| Compound | Symmetry | System | Theory | Remark | Result |
|---|---|---|---|---|---|
| the Σ3 (552)/(112)[1-10] asymmetric tilt grain boundary in bcc Ta | - | - | LAK + Landauer transport | the same calculation in r2SCAN missed its lab check; may depend on the cell's size | specific resistance 1.33 fΩ m²; mean electron reflection probability (incident from the (552) grain) 68.4 %; mean electron reflection probability (incident from the (112) grain) 68.8 %; Landauer conductance per area 0.5142 ×10¹⁵ S/m² |
| H-covered Si(001)-2×1 | - | cell's unreacted Si-H bonds (14, held in place) around the step H* + H* → H2(g) (with both atoms from the first of two neighbouring top atoms that aren't dimerised (SiH-H and SiH-H); each site atom also has an outer H), 2.4 nm² cell | PBEsol Born charges | not checked against measurements; the product may have lower forms; rough, from few k-points | summed infrared intensity of their stretches (after the step, field normal to the surface) 180 km/mol |
| cubic PdAl (210) surface | P213, cubic | outer planes as cut: AlPd/Pd/Al/Al at depths of 0.0/0.2/0.3/0.4 Å | optB88-vdW//rev-vdW-DF2 | not checked against measurements | work function 4.87 eV |
| gaseous SiH3CH2SiH2Me | - | name: 1,3-disilabutane | binary-encounter-Bethe (BEB) theory on Hartree-Fock orbitals with an ωB97M-V threshold | - | peak total electron-impact ionization cross section 13.6 Å² |